DFT results

ordered ZnSe<sub>0.2</sub>S<sub>0.8</sub> (P3m1) by r²SCAN => highest phonon frequency ω<sub>max</sub> 340 cm⁻¹, highest zone-center longitudinal optical phonon frequency 340 cm⁻¹, mean phonon frequency 200 cm⁻¹, θ<sub>D</sub> (from mean phonon frequency) 383 K, largest gap in the phonon spectrum 21 cm⁻¹, zero-point energy correction 37.1 meV atom⁻¹
9R-BaSiO<sub>3</sub>, at 300 K by r²SCAN => ω at 50% κ<sub>ph</sub> accumulation 69 cm⁻¹, ω at 90% κ<sub>ph</sub> accumulation 255 cm⁻¹
Ca2MoO5 (C2), holes by HSE06 with spin–orbit coupling => thermopower S with 1e+18 carriers/cm³ at room temperature 682 uV/K, thermopower S with 1e+19 carriers/cm³ at room temperature 484 uV/K, thermopower S with 1e+20 carriers/cm³ at room temperature 289 uV/K, thermopower S with 1e+21 carriers/cm³ at room temperature 120 uV/K
La<sub>2</sub>BaS<sub>4</sub> (Pnma), at 300 K by r2SCAN+rVV10 => 100 × F<sub>cubic</sub>/F<sub>harmonic</sub> at classical thermal displacements 18, percentage contribution of four-phonon processes to the scattering of heat-carrying phonons 6, Wigner coherence term as a percentage of total κ<sub>L</sub> 11
AgLaBaS<sub>3</sub> (Pnma) by r2SCAN+rVV10 => u<sub>rms</sub>(La) along a at 298 K 0.083 Å, rms displacement of La along the b axis at 298 K 0.078 Å, 298 K rms displacement ⟨u_c²⟩^(1/2) of lanthanum atoms 0.103 Å, u<sub>rms</sub>(S) along a at 298 K 0.103 Å, rms displacement of S along the b axis at 298 K 0.094 Å, 298 K rms displacement ⟨u_c²⟩^(1/2) of sulfur atoms 0.100 Å
NdCuOTe (P4/nmm), electrons by HSE => thermopower S with 1e+18 carriers/cm³ at 600 K -701 uV/K, thermopower S with 1e+19 carriers/cm³ at 600 K -503 uV/K, thermopower S with 1e+20 carriers/cm³ at 600 K -307 uV/K, thermopower S with 1e+21 carriers/cm³ at 600 K -124 uV/K
MoGaO<sub>4</sub> (I4<sub>1</sub>md), at 600 K by r2SCAN+U => 100 × F<sub>cubic</sub>/F<sub>harmonic</sub> at classical thermal displacements 19, percentage contribution of four-phonon processes to the scattering of heat-carrying phonons 8, Wigner coherence term as a percentage of total κ<sub>L</sub> 14
TaTiO<sub>4</sub> (Cmm2) by r2SCAN+U => formation enthalpy -3.23 eV/atom
IrSF (P3m1) by HSE => ε<sub>∞</sub> 7.25, optical index n 2.69, optical birefringence 1.050, below-bandgap Fresnel reflectance 0.210, clamped-ion polarisability 7.36 Å³ per formula unit
Cr<sub>2</sub>FeSeS<sub>3</sub> (Cm) by r2SCAN+U and HSE06 (remark: signs depend on the cell's orientation) => piezoelectric tensor component e<sub>31</sub> 0.06 C m⁻², piezoelectric tensor component e<sub>32</sub> 0.02 C m⁻², piezoelectric tensor component e<sub>33</sub> -0.05 C m⁻², piezoelectric tensor component e<sub>35</sub> -0.02 C m⁻²
ordered Mg<sub>0.75</sub>Hg<sub>0.25</sub>S (Pmn2<sub>1</sub>), electron carriers by HSE06 with spin–orbit coupling => thermopower S with 1e+18 carriers/cm³ at 600 K -421 uV/K, thermopower S with 1e+19 carriers/cm³ at 600 K -230 uV/K, thermopower S with 1e+20 carriers/cm³ at 600 K -81 uV/K
BiB<sub>2</sub>O<sub>4</sub>F (P3<sub>2</sub>) by r²SCAN => specific heat at constant volume at 298 K 0.378 J/(g K)